{"compound": "K2FeCl5", "space_group": "P4/mmm", "method": "r²SCAN+U", "net spin moment [μB per atom]": 0.00}
{"compound": "orthorhombic CaTaO2N", "space_group": "#19", "method": "HSE06+D3", "net spin moment [μB per atom]": 0.00}
{"compound": "triclinic Y2Hf2Zr3O13", "space_group": "#1", "method": "DFT-PBE", "net spin moment [μB per atom]": 0.00}
{"compound": "trigonal HfGe2O6", "space_group": "#162", "method": "DFT-r2SCAN", "net spin moment [μB per atom]": 0.00}
{"compound": "NaCaAl4", "space_group": "P63mc", "method": "DFT-r2SCAN", "net spin moment [μB per atom]": 0.00}
{"compound": "Lu6FeSb2", "space_group": "P-62m", "method": "DFT-r2SCAN", "net spin moment [μB per atom]": 0.10}
{"compound": "tetragonal CaZn2Ge2", "space_group": "#139", "method": "DFT-r2SCAN", "net spin moment [μB per atom]": 0.00}
{"compound": "NaBiCu2O4", "space_group": "Fmm2", "method": "DFT-r2SCAN", "net spin moment [μB per atom]": 0.00}
{"compound": "monoclinic ScSbO4", "space_group": "#13", "method": "DFT-PBE", "net spin moment [μB per atom]": 0.00}
{"compound": "monoclinic Li4CrV3O8", "space_group": "#12", "method": "r²SCAN+U", "remark": "the magnetic order is undecided", "net spin moment [μB per atom]": 0.19}
{"compound": "hexagonal Li2Hf3O7", "space_group": "#173", "method": "DFT-HSE06", "net spin moment [μB per atom]": 0.00}
{"compound": "tetragonal YScAs", "space_group": "#129", "method": "DFT-PBE", "net spin moment [μB per atom]": 0.00}